Compound; Symmetry; Functional; 450 nm reflectance [%]; 550 nm reflectance [%]; 633 nm reflectance [%]; 650 nm reflectance [%]
SrAuZn2Al; Imm2; r2SCAN meta-GGA; 59; 68; 71; 72
TiTaC2; R-3m; r2SCAN meta-GGA; 38; 31; 30; 31
Pd2Cu3Zn3; Pmmm; r2SCAN meta-GGA; 52; 63; 69; 70
LaPdPtIn; P-6m2; r2SCAN meta-GGA; 42; 36; 54; 58
Sr3Pd8Ag; R3m; r2SCAN meta-GGA; 48; 53; 57; 58
Y3Mg3Pt2Ga; P-62m; r2SCAN meta-GGA; 55; 59; 58; 60
NdHg; Pm-3m; r2SCAN meta-GGA; 52; 53; 55; 55
CaIr2P; I41/amd; r2SCAN meta-GGA; 49; 53; 53; 53
MnSi2; P4/mmm; r2SCAN meta-GGA; 43; 43; 45; 44
SrNi2In9; P6/mmm; r2SCAN meta-GGA; 67; 68; 71; 71
Ca3Cu2Al7; R-3m; r2SCAN meta-GGA; 60; 60; 61; 62
ZrNi2Si2; P4/nmm; r2SCAN meta-GGA; 47; 49; 49; 49
Y4SbPSe2; P2/m; r2SCAN+rVV10; 29; 24; 20; 19
Tl5Te3; I4/mcm; r2SCAN+rVV10; 55; 52; 47; 46
Ce2Ir5B2; R-3m; r2SCAN meta-GGA; 56; 58; 59; 59
Ba2AgBiO6; Fm-3m; r2SCAN meta-GGA; 37; 34; 37; 38
ScNi2Ge2; P4/nmm; r2SCAN meta-GGA; 49; 46; 49; 49
V6GaAs; Pm-3; r2SCAN meta-GGA; 60; 59; 60; 60
La2Cu3AuGa4; P-4m2; r2SCAN meta-GGA; 50; 55; 60; 60
ScCuGe; Pnma; r2SCAN meta-GGA; 46; 52; 53; 54
NiPdTe6; R-3; r2SCAN+rVV10; 70; 73; 71; 71
Sc6TcTl2; P-62m; r2SCAN meta-GGA; 47; 42; 47; 51
Sc2SeBr2; R-3m; r2SCAN+rVV10; 10; 57; 47; 48
Sr2Ga5Al3; P-4m2; r2SCAN meta-GGA; 63; 60; 58; 57
TbRu3B2; P6/mmm; r2SCAN meta-GGA; 44; 43; 59; 62
Hf5TiIn2; I4/mmm; r2SCAN meta-GGA; 47; 55; 55; 55
Ba2Pd6SiAs; R-3m; r2SCAN meta-GGA; 47; 47; 44; 43
MgHfPt4Zn2; P4/mmm; r2SCAN meta-GGA; 49; 53; 57; 59
Ti10PdSb5; I422; r2SCAN meta-GGA; 42; 40; 47; 49
Sr2ZnAl7; P-4m2; r2SCAN meta-GGA; 64; 60; 59; 59
MnCoB; Fmmm; r2SCAN meta-GGA; 54; 51; 53; 53
FeNi6Ag; P4/mmm; r2SCAN meta-GGA; 64; 70; 71; 71